DFT results

[r2SCAN+rVV10] silicon(IV) sulfide (space group Fdd2): density = 2.16 g/cm³, energy above competing phases = 14 meV/atom, cohesive energy = 4.40 eV/atom; vs measured: SiS2 (Ibam): cohesive energy = 4.21 eV per atom (heats of formation); SiS2 (orthorhombic, Ibam): density = 2.02 g/cm³
[r2SCAN] RbNaHgSnTe₄ (space group C2): density = 5.00 g/cm³, cohesive energy = 2.44 eV/atom
[r2SCAN+rVV10] LiTaOsSn (space group F-43m): density = 13.18 g/cm³, cohesive energy = 5.84 eV/atom
[r2SCAN] CaMnB₄ (space group P4/mmm): density = 3.56 g/cm³, energy above competing phases = 120 meV/atom, cohesive energy = 5.34 eV/atom, states at Fermi level = 0.13 per eV per atom